First-principles data

Meep, on r²SCAN run on Na3HgF6 (R3) finished: wire-grid extinction ratio at 248 nm = 0.3 dB, wire-grid transmittance at 248 nm = 93 %
an index that was given by hand run on InTaS2 (P-6m2), gap: HSE06, wavelength: 248, period: 100, width: 30, height: 150 (remark: with an index that was given by hand) finished: wire-grid extinction ratio at 248 nm = 41.9 dB, wire-grid transmittance at 248 nm = 42 %, film's refractive index n at 248 nm = 2.73, film's extinction coefficient k at 248 nm = 1.41
Meep, on r²SCAN run on V3Zn (Cmmm) finished: wire-grid extinction ratio at 248 nm = 25.8 dB, wire-grid transmittance at 248 nm = 55 %
Meep, on r²SCAN with the gap of HSE06 run on Ag3AsO4 (silver orthoarsenate) (P-43n) finished: wire-grid extinction ratio at 248 nm = 6.7 dB, wire-grid transmittance at 248 nm = 76 %